DFT results

Ti₂Ta₄C₃S₃ (C2/c)
functional: r²SCAN
average QTAIM charge of Ti: 1.59 e
average QTAIM charge of Ta: 1.70 e
average QTAIM charge of C: -2.02 e
average QTAIM charge of S: -1.31 e